r2SCAN with HSE06 band edges gives Ta on Ti's site in Ba2TiO4 (P21/c) (in the growth that favours it most) (remark: further charges may be stable) a formation energy at the VBM for charge state +1 of -3.63 eV.
r2SCAN with HSE06 band edges predicts that Se-site As ($\mathrm{As_{Se}}$) in BiRhSe (No. 198) (in the growth that favours it most) has a formation energy at the VBM for charge state 0 of 0.90 eV and a formation energy at the VBM for charge state -1 of 0.90 eV.